Calculated properties

r2SCAN+rVV10 predicts that magnesium-doped Hf0.5Zr0.5O2 in the polar Pca2_1 phase, Mg on 3.12% of cation sites with compensating V_O on 1.56% of O sites (in-plane lattice fixed to the polar phase's (001) plane at +3% biaxial strain, most stable orientation of this phase, one Zr16Hf15MgO63 special quasirandom structure) has an effective coordination number around Mg of 5.0, an average bond length lav of Mg of 2.088 Å, an effective coordination number around Hf of 6.4, an average bond length lav of Hf of 2.136 Å, an effective coordination number around Zr of 6.4 and an average bond length lav of Zr of 2.151 Å.